{"formula": "Ga3AlN2P2", "sg": "Cmm2", "xc": "PET-OMAD-S (machine-learned potential)", "incompressibility [GPa]": 117}
{"formula": "SrSc2TiO6", "sg": "P-3m1", "xc": "PET-OMat-S (machine-learned potential)", "incompressibility [GPa]": 134}